Simulation summary

| Formula | Space group | System | Theory | Calculated E_gap [eV] |
|---|---|---|---|---|
| CsInBr3 | Imm2 | (001) plane strained biaxially by -4.5%, remaining dimensions unchanged | r2SCANh | 3.6 |